Calculated properties

the reaction Ni(tmeda)Cl2* + AlI2* → Ni(tmeda)Cl* + AlClI2* on Al-terminated NiAl(100), tmeda: tetramethylethylenediamine / optB88-vdW//rev-vdW-DF2 (remark: the same calculation in rev-vdW-DF2 missed its lab check; an adsorbate has partly split; the barrier may be far too high, as the path may not begin at the reactant's lowest pose; only an estimate, as no saddle converged; further bonds break past the saddle) / activation barrier from reactants adsorbed at infinite separation: 1.14 eV